Computed values

A vacant C site adjacent to an O-for-C substitution in 4H-SiC in P6$_3$mc (most stable configuration of each charge state) was studied in DD-r2SCAN (remark: not checked against measurements), where its lowest principal elastic dipole moment at charge +2 and E$_F$ = E$_v$ (positive sign: defect expands the lattice) equals -16.6 eV, its intermediate principal component of the defect elastic dipole in charge state +2, Fermi energy at the valence-band maximum, positive for a defect that expands the host equals -7.1 eV and its highest principal component of the elastic dipole tensor, P$_{max}$ (charge state +2, Fermi level at the valence band maximum, positive for expansion of the host) equals 16.2 eV.

Within DD-r2SCAN, a Rh-for-Hf substitution in baddeleyite-type HfO$_2$ (most stable configuration of each charge state) (remark: not checked against measurements) is found to have a lowest principal elastic dipole moment at charge -1 and E$_F$ = E$_v$ (positive sign: defect expands the lattice) of -8.2 eV, an intermediate principal component of the defect elastic dipole in charge state -1, Fermi energy at the valence-band maximum, positive for a defect that expands the host of 0.7 eV and a highest principal component of the elastic dipole tensor, P$_{max}$ (charge state -1, Fermi level at the valence band maximum, positive for expansion of the host) of 5.8 eV.